Computed values

Crystal  Symmetry  Method  Calculated bandgap energy [eV]
Co1 Mg1 O6 Ru1  P-31c, #163  r2SCAN+U  0.0
Ag1 Nb1 Rb2 Se4  Fddd, #70  hybrid DFT (HSE06)  2.6
Cr2 Se6 Te1 Tl2  C2/m, #12  hybrid DFT (HSE06)  0.7
Ta2Te3Se  P-6m2  hybrid DFT (HSE06)  0.0
Ca12 Pt1 Zn6  Im-3, #204  DFT (r2SCAN)  0.0
C4H8AgNO2S  P212121, #19  hybrid DFT (HSE06)  4.9
Fe4Co4Ni5  I4/m  DFT (r2SCAN)  0.0
O8 Ta1 Te2 Y1  Cmce, #64  hybrid DFT (HSE06)  4.3